Simulation summary

| formula | space group | case | method | remark | result |
|---|---|---|---|---|---|
| AgAuSiTe4Zn | I-4 | - | PET-OMat-S (machine-learned potential) | - | transverse speed of sound in a polycrystal 1.678 km/s; elastic Debye temperature 179.0 K |
| BiNbO4 | I4_1/amd | - | r²SCAN | - | electron effective mass 0.50 m_e |
| Ba4O3 | P-43m | +3.6% biaxial strain in the (111) plane | MACE-MPA-0 (machine-learned potential) | - | volume 34.3 Å³/atom |
| PtNi2Si4 | R-3m | at 3 GPa | r²SCAN+rVV10+SOC | - | density of states within about 0.2 eV of the Fermi level 0.252 states/eV per atom |
| SSeTeZn3 | Cm | applied [001]–[010] shear of +2.25% | CHGNet 0.3.0 (machine-learned potential) | - | energy relative to the unstrained cell 0.744 meV/atom; shear stress 0.376 GPa |
| InS2Sc | R-3m | - | DFT-LDA | - | calculated smallest direct gap 1.003 eV |
| ordered Hg0.2Zn0.8S0.2Se0.8 | R3m | biaxially strained by -1% in the (10-10) plane | GGA-PBEsol | - | volume 22.6 Å³/atom |
| Sn2Te3 | C2/m | - | r²SCAN+rVV10 | - | density of states within about 0.4 eV of the Fermi level 0.438 states/eV per atom |
| C3FN | P2_1/m | - | HSE06+D3 | doubtful: two programs disagree under rVV10 | volume 16.3 Å³/atom |
| Ta7Mo | Cmmm | -2.4% biaxial strain in the (010) plane | TPSS | - | density of states within about 0.2 eV of the Fermi level 1.180 states/eV per atom |
| CoInIrLu | F-43m | - | optB86b-vdW | - | lowest optical phonon at the zone centre (negative if imaginary) 144.8 cm⁻¹ |
| SbNS2F6 | C2/m | at 1 GPa | rVV10 | - | volume 15.7 Å³/atom |